First-principles data

When C11H8Cl2N2OZn (space group C2/c) is calculated with r2SCAN+rVV10, the calculated bandgap energy is 3.0 eV. When PaPuSe4 (space group P4/mmm) is calculated with r2SCAN+rVV10, the density of states at the Fermi level is 0.11 per eV per atom.